| formula | case | theory | remark | result |
|---|---|---|---|---|
| hydrogen-terminated silicon (111) with one Si-H bond per top-layer atom | etch step (*Si)SiH2Cl + HF(g) + H2O(g) → *SiH + H2O(g) + SiH2ClF(g) (HF breaking the last Si-Si back bond, with H2O as the proton's relay), cell area 1.15 nm² | HSE06-D3(BJ)//r2SCAN+rVV10 | its k-points omit Γ, so the gap may be too wide | calculated electronic gap of the starting thin slab model, counting surface states 1.85 eV; vacuum-aligned HOMO level of the starting slab -5.50 eV; lowest unoccupied level of the slab relative to the vacuum level before reaction -3.65 eV; calculated electronic band gap of the thin slab model at the end of the step, including surface states, with any evolved gas removed 1.85 eV; highest occupied energy level of the slab relative to vacuum after the reaction step and removal of any gaseous product -5.27 eV; position of the slab's lowest empty electronic level after the step and loss of any gaseous product (vacuum level set to zero) -3.42 eV |
| amorphous SiO2 with 4.1 Si-CH3 per nm² | etch step (*O)3Si(CH3) + HF(g) → (*O)3SiF + CH4(g) (HF replacing CH3), at the Si that starts bonded to O at 1.61, O at 1.64, O at 1.66 and C at 1.84 Å, whose 1.84 Å bond breaks, 1.45 nm² cell | r2SCAN+rVV10 | one patch of a glass that a learned potential made; one site of one small amorphous model | calculated electronic gap of the starting thin slab model, counting surface states 6.14 eV; calculated thin-slab energy gap at the reaction saddle point, taking surface states into account 6.16 eV |